Calculated properties

Within DFT (LDA), AuCuSb (F-43m) (at the lattice parameters of AuSnSb) is found to have a theoretical energy band gap of 0.00 eV.
AuMg$_2$Sc (F-43m) was studied in rev-vdW-DF2, where its theoretical energy band gap equals 0.00 eV.
Within hybrid DFT (HSE06), ScGaAlN3 (P3m1) (+1.5% biaxial strain in the (0001) plane) is found to have a theoretical energy band gap of 2.54 eV.
Within DFT (LDA), CuInS$_4$Si (I-4) ((001) biaxial strain, ε = +1%) is found to have a theoretical energy band gap of 1.26 eV.
Within DFT (PBEsol), F$_6$RhSb (R-3) is found to have a theoretical energy band gap of 1.24 eV.
Br$_2$IIn (P-1) (at 2 gigapascals) was studied in LDA+SOC, where its theoretical energy band gap equals 1.62 eV.
In the lab, unstrained ZnS (2H, P63mc) shows a band gap of 3.91 eV (2 K, gap at Gamma). wurtzite zinc sulfide ((10-10) biaxial strain, ε = +1%) was studied in M06-2X, where its theoretical energy band gap equals 6.02 eV.
O$_4$Y$_2$Zn (Cmcm) was studied in RS-DDH, where its theoretical energy band gap equals 5.06 eV.
Within B3PW91, AlBN2 (P-4m2) (at 5 GPa) is found to have a theoretical energy band gap of 4.34 eV.
Within HISS, BaCaGa$_4$O$_8$ (Imm2) (at 5 gigapascals) is found to have a theoretical energy band gap of 6.02 eV.
Ba$_4$MgSn (P4/mmm) was studied in HISS, where its theoretical energy band gap equals 0.00 eV.
CdHgZn2Te4 (Cm) was studied in DD-RSH-CAM, where its theoretical energy band gap equals 1.48 eV.
BrCl$_{11}$Cs$_4$Sn$_4$ (Pm) was studied in hybrid DFT (HSE06), where its theoretical energy band gap equals 3.81 eV.
Within hybrid DFT (HSE06), HgMg$_2$Se$_4$Zn (I-42m) is found to have a theoretical energy band gap of 2.09 eV.
Hg$_4$S$_3$Se$_3$Zn$_2$ (P3m1) was studied in BEEF-vdW, where its theoretical energy band gap equals 0.00 eV.
LiO$_4$RbW (I-4) (-3.6% uniaxial deformation along [001], cell otherwise fixed) was studied in DFT (r2SCAN), where its theoretical energy band gap equals 5.70 eV.
As measured, CoAsS (Pca21) has a band gap of 0.6 eV (cobaltite, 298 K). CoAsS (Pca21) was studied in DFT (PBEsol), where its theoretical energy band gap equals 0.81 eV.
Within HISS, Ge$_2$MoSi$_2$W (C2/m) is found to have a theoretical energy band gap of 0.00 eV.
Al$_2$InN$_4$Sc (C2/m) was studied in DD-PBE0, where its theoretical energy band gap equals 2.96 eV.
InGa2Al3P6 (P-4m2) was studied in hybrid DFT (HSE06), where its theoretical energy band gap equals 2.27 eV.
Cu$_2$NiSn$_2$ (P-6m2) was studied in MS2, where its theoretical energy band gap equals 0.00 eV.
Within sX-LDA, CGaNSi (P3m1) is found to have a theoretical energy band gap of 3.70 eV.
Ge$_3$SiVW (Amm2) was studied in EV93, where its theoretical energy band gap equals 0.00 eV.
Within HISS+SOC, Ga$_2$Si (C2/m) (at the lattice parameters of Ga$_2$Al) is found to have a theoretical energy band gap of 0.00 eV.